| crystal | symmetry | case | method | result | lab value |
|---|---|---|---|---|---|
| Zn5Ga10Se12S8 | #121 | - | r2SCAN+rVV10 | calculated band gap 1.80 eV | - |
| Ag15BiAl16Te8S24 | #1 | no spin | r2SCANh | calculated band gap 1.56 eV | - |
| Li2Ca2MgSn2Te6 | #160 | - | DD-RSH-CAM with spin-orbit coupling | calculated band gap 1.15 eV | - |
| Mg8MoSn7Sb16 | P-4 | - | r2SCAN+rVV10 | density 4.69 g/cm³; energy above competing phases 96 meV/atom; cohesive energy 2.92 eV/atom | - |
| Mg7Cd8Zn16SnTe32 | #8 | - | HSEsol | calculated band gap 2.00 eV | - |
| Zr2Co3Al(11-22) | #194 | - | r2SCAN | work function 4.07 eV | - |
| VFeSn | F-43m | (210) surface | r2SCAN | surface energy 1.50 J/m2 | - |
| BaYCuTe3 | #63 | - | the study of doping limits (r2SCAN, against HSE06's band edges) | p-type doping limit above the valence-band top -0.27 eV; n-type doping limit below the conduction-band bottom 0.36 eV | - |
| LiPb3SiSe4Br3 | #156 | - | HSE06 | net moment 0.00 μB/atom | - |
| ZrAl | #55 | - | r2SCAN | volume 19.3 Å³/atom | - |
| Sc3Cu11 | #71 | - | r2SCAN | surface energy of the lowest termination of the easiest face 1.33 J/m²; work function of the lowest termination of the easiest face 3.83 eV | - |
| tungsten disilicide | #12 | - | r2SCAN | bulk modulus 213 GPa | WSi2 (I4/mmm): bulk modulus 222 GPa |
| thallium metaborate | #148 | - | r2SCAN | bulk modulus 16 GPa | - |
| Cu15O8 | R-3m | (01-15) surface | r2SCAN+U+rVV10 | surface energy 0.88 J/m2 | - |
| Cs2RbAl3Si3 | P63/mcm | - | r2SCAN | shear modulus 23 GPa; Young's modulus 56 GPa | - |
| Be3TeSe2 | #9 | - | HSE06 | calculated least direct gap 3.20 eV | - |